interstitial H near the interface of amorphous ZrO2 on amorphous Al2O3 (1.9 Å into the amorphous ZrO2 from interface 2, bonded to 1 O at charge +1, bonded to 2 Zr at charge -1) was studied in HISS (remark: one site in one model; a metastable level in HSE06; the glass itself may hold the carrier; the H stays a proton, with its electrons on the stack's own atoms; the same calculation in HSE06 missed its lab check), where its transition level above valence band of amorphous ZrO2 (+1/0) equals 5.01 eV.